Calculated properties

| Formula | Symmetry | Case | Theory | Result |
|---|---|---|---|---|
| orthorhombic CoZn | No. 59 | same cell size and shape as PdZn | PBEsol+SOC | electronic density of states near the Fermi level (within about 0.2 eV) 0.930 states/eV per atom; largest local magnetic moment (spin contribution) 1.558 μ_B; magnitude of the largest atomic orbital magnetic moment 0.118 μ_B |
| orthorhombic Cu2CdGeSe2Te2 | No. 42 | - | PBEsol | electronic density of states near the Fermi level (within about 0.2 eV) 0.067 states/eV per atom |
| monoclinic Ag2SnSbSe4 | No. 10 | - | rMS-RPBEl | electronic density of states near the Fermi level (within about 0.2 eV) 0.218 states/eV per atom |
| orthorhombic TaVGe | No. 74 | uniaxial [100] strain of -2.4%, laterally clamped | HSE06 | electronic density of states near the Fermi level (within about 0.2 eV) 0.404 states/eV per atom; E_strain 10.41 meV/atom; uniaxial stress (tension positive) -9.315 GPa |